Calculated properties

Within r²SCAN, an O atom (bonded to 3 In and 1 Ga; 2.68 Å from the defect) at an O vacancy holding one H (charge -1; as H on metal; the missing O was bonded to 2 In, 1 Ga and 1 Zn; nearest metals In at 1.9 Å, Ga at 1.9 Å, Zn at 2.0 Å, In at 2.7 Å and Ga at 3.6 Å) in amorphous InGaZnO$_4$ cooled from the melt at 270 K/ps (remark: not checked against measurements; a learned potential made the glass; it may ionize in a larger cell; metals trap two of the electrons, and in HSE06 such forms are almost never as stable as charge +1; without the cell's charged background, about 0.2 eV higher per unit of positive charge; with the core hole its sign may differ) is found to have an initial-state O 1s core-level shift (CLS) from the mean O binding energy in the defect-free film of -0.07 eV and an initial-state ΔBE(O 1s) vs. the same atom without the defect of -0.14 eV.